Calculated properties

r2SCAN+rVV10 predicts that an isolated slab with 5 metal-atom layers built from bulk P42/nmc Hf₀.₅Zr₀.₅O₂ in the (101) orientation (indexing cell: 3.6 × 3.6 × 5.2 Å, cation order: alternating Hf/Zr planes, NH₃ coverage: 1 per 45 Å² cell on each face) (remark: not checked against measurements) has an energy of the crystal that it was cut from relative to the bulk monoclinic (P21/c) phase of 94.9 meV per cation.
r2SCAN on r2SCAN+rVV10 geometries gives a substrate-free film of 2 cation planes cleaved parallel to (111) from a rhombohedral HfO₂ crystal (R3) (surfaces labeled by the direction of P in the as-cut film, nothing adsorbed, axes of the 5.1 × 5.1 × 5.1 Å cell) (remark: not checked against measurements) an energy of the crystal that it was cut from relative to the bulk monoclinic (P21/c) phase of 203.7 meV per cation.
one-shot HSE06 on r2SCAN+rVV10 orbitals and geometries predicts that an isolated slab with 6 metal-atom layers built from bulk P42/nmc ZrO₂ in the (001) orientation (indexed in a 3.6 × 3.6 × 5.2 Å basis, double-sided H₂O adsorption, 4 per side per 26 Å² cell) (remark: not checked against measurements) has an energy of the crystal that it was cut from relative to the bulk monoclinic (P21/c) phase of 96.6 meV per cation.